First-principles data

| Crystal | System | Theory | Remark | Pressure coefficient of ε(0/-1) − EV [meV/GPa] | Shift per unit pressure of the (0/-1) trap depth measured from the conduction band edge, EC − ET [meV/GPa] |
|---|---|---|---|---|---|
| rhombohedral perovskite LaAlO₃ | (Ca_La–Ca_La) defect complex, lowest-energy configuration for each charge state | DD-r2SCAN | rough, as the host's stress is far from linear; not checked against measurements | -18 | 10 |